Computed values

Compound; Symmetry; Functional; Result
C14H7ClN4O5; P-1; r2SCAN+rVV10; "electrons per atom (filled shells, C 2p) 2.6; band centre from the valence band top (filled shells, C 2p) -4.78 eV; electrons per atom (filled shells, H 1s) 0.6; band centre from the valence band top (filled shells, H 1s) -5.80 eV; electrons per atom (filled shells, O 2p) 4.4; band centre from the valence band top (filled shells, O 2p) -3.33 eV"
Zn13Cu3; Amm2; DFT (r2SCAN); "interband ε2 (0.5 eV) 44; interband ε2 (0.75 eV) 14; interband ε2 (1 eV) 6.7; interband ε2 (1.25 eV) 6.0; interband ε2 (1.5 eV) 13; interband ε2 (2 eV) 37"
La6Si2SbTe3; C2/m; r2SCAN+rVV10; "electrons per atom (filled shells, La 5d) 2.0; band centre from the Fermi level (filled shells, La 5d) -2.44 eV; electrons per atom (filled shells, La 4f) 0.1; band centre from the Fermi level (filled shells, La 4f) -1.78 eV; electrons per atom (filled shells, Si 3p) 3.1; band centre from the Fermi level (filled shells, Si 3p) -1.20 eV"
Al2Zn2AgCa; P-3m1; DFT (r2SCAN); "unscreened plasma energy of free electrons 6.12 eV; least unscreened plasma energy over polarisations 4.75 eV; lowest plasmon 13.03 eV; plasmonic quality −ε1/ε2 at 633 nm 0.24; sunlight absorbed by an opaque piece 34 %; daylight through a 10 nm film 21 %"